Calculated properties

Crystal	Case	Theory	Remark	Result
initially bare amorphous HfO2, with O replaced by 2 F at 0.8 per nm²	recoil ejection of HfF from the surface, HfF incl. shared ligands, outward surface-normal kick, 5 Hf-O, 1 F-Hf surface bonds, Hf 1.08 Å below the top atom, 1.19 nm² cell, 0 K	r2SCAN molecular dynamics	not checked against measurements; it passes close to another atom; a learned potential made the glass; the threshold for a recoil of one of its atoms alone could be quite different	ejection threshold energy, Hf leaving as HfFO2 19.9 eV
reconstructed OH-terminated a-InGaZnO4 surface	recoil ejection of Ga from the surface, Ga atom 1.74 Å below the topmost atom, with 4 Ga-O bonds to the surface, recoil along the outward surface normal, 1.16 nm² cell, 0 K	r2SCAN molecular dynamics	not checked against measurements; a learned potential made the glass	minimum recoil energy for ejection 16.0 eV; ratio of the recoil energy threshold to the removal energy with atoms held fixed 1.39
trigonal α-quartz SiO2 (0001), bare and siloxane-reconstructed, then loaded with HF at 4.9 per square nanometre	recoil ejection of Si(OH)2 from the surface, outward momentum normal to the surface imparted to the entire Si(OH)2 moiety, attached via 2 Si–O bonds with its Si lying 1.32 Å beneath the topmost atom, 1.44 nm² simulation cell, 0 K	r2SCAN molecular dynamics	not checked against measurements; may be off, as the trajectory didn't conserve energy well; the threshold for a recoil of one of its atoms alone could be quite different	ejection threshold energy, Si leaving as SiO(OH)2 18.6 eV
initially clean Mo(110) with 1.2 Cl atoms added per nm²	recoil ejection of MoCl from the surface, kick along the outward normal to the group MoCl as a whole with ligands that it shared with its neighbours, which has 10 Mo-Mo and 2 Cl-Mo bonds to the surface and whose Mo lies 1.92 Å below the highest atom, 0.84 nm² cell at 0 K	r2SCAN molecular dynamics	this method missed its lab check on differences between elements' cohesive energies; the threshold for a recoil of one of its atoms alone could be quite different	minimum recoil energy for ejection 8.85 eV; ratio of the recoil energy threshold to the removal energy with atoms held fixed 1.07
fluorinated bixbyite In2O3(111), with 10.1 F per nm²	recoil ejection of O from the surface, kick along the outward normal to the O atom, which has 4 O-In bonds to the surface and lies 2.36 Å below the highest atom, 1.78 nm² cell at 0 K	r2SCAN molecular dynamics	not checked against measurements	minimum recoil energy for ejection 8.30 eV; ratio of the recoil energy threshold to the removal energy with atoms held fixed 1.21
initially clean Cu(110) with 8.4 Br atoms added per nm²	recoil ejection of Br from the surface, momentum imparted along the outward normal to the topmost atom, Br, held to the surface by 2 Br-Cu bonds, 0.72 nm² surface cell at 0 K	r2SCAN molecular dynamics	this method missed its lab check on differences between elements' cohesive energies; may be off, as the trajectory didn't conserve energy well; the fragment may still share charge with the slab where its flight was stopped	minimum recoil energy for ejection 3.28 eV; ratio of the recoil energy threshold to the removal energy with atoms held fixed 1.11
initially bare wurtzite ZnO(10-10), then modified (O replaced by 2 Cl: 1.5 per nm²)	recoil ejection of ZnCl from the surface, kick along the outward normal to the group ZnCl as a whole with ligands that it shared with its neighbours, which has 2 Zn-O, 1 Zn-Cl and 2 Cl-Zn bonds to the surface and whose Zn lies 2.85 Å below the highest atom, 1.34 nm² cell at 0 K	r2SCAN molecular dynamics	not checked against measurements; it probably has to squeeze past another atom; the threshold for a recoil of one of its atoms alone could be quite different	ejection threshold energy, Zn leaving as ZnCl2 6.31 eV
isolated h-BN monolayer	recoil ejection of B from the surface, recoil of the topmost B atom (3 B-N bonds to the surface) at 25° to the outward normal, random open azimuth, 4.06 nm² supercell at 0 K	r2SCAN molecular dynamics	-	minimum recoil energy for ejection 20.7 eV; ratio of the recoil energy threshold to the removal energy with atoms held fixed 1.22
initially clean Al(110) with 8.9 F atoms added per nm²	recoil ejection of AlF from the surface, kick along the outward normal to the group AlF as a whole, which has 4 Al-F and 1 Al-Al bonds to the surface and whose Al lies 1.43 Å below the highest atom, 0.90 nm² cell at 0 K	r2SCAN molecular dynamics	this method missed its lab check on differences between elements' cohesive energies; the threshold for a recoil of one of its atoms alone could be quite different	minimum recoil energy for ejection 11.4 eV; ratio of the recoil energy threshold to the removal energy with atoms held fixed 1.37
initially clean Ru(0001) with 1.3 F atoms added per nm²	recoil ejection of F from the surface, momentum imparted along the outward normal to the topmost atom, F, held to the surface by 3 F-Ru bonds, 0.76 nm² surface cell at 0 K	r2SCAN molecular dynamics	this method missed its lab check on differences between elements' cohesive energies; the fragment may still share charge with the slab where its flight was stopped	minimum recoil energy for ejection 4.22 eV; ratio of the recoil energy threshold to the removal energy with atoms held fixed 1.01
clean Pd(100)	recoil ejection of Pd from the surface, Pd given momentum along the outward surface normal, 8 Pd-Pd bonds to the rest of the surface, no atom above it, 1.21 nm² cell, 0 K	r2SCAN molecular dynamics	this method missed its lab check on differences between elements' cohesive energies; r2SCAN probably overstates the slab's magnetism	minimum recoil energy for ejection 5.23 eV; ratio of the recoil energy threshold to the removal energy with atoms held fixed 1.07
bare AlN(10-10)	recoil ejection of Al from the surface, kick 25° from the outward normal at a random open azimuth to the Al atom, which has 3 Al-N bonds to the surface and lies 0.21 Å below the highest atom, 0.93 nm² cell at 0 K	r2SCAN molecular dynamics	not checked against measurements; a weaker kick sends it skimming sideways, and might free it in the end	minimum recoil energy for ejection 15.1 eV; ratio of the recoil energy threshold to the removal energy with atoms held fixed 1.29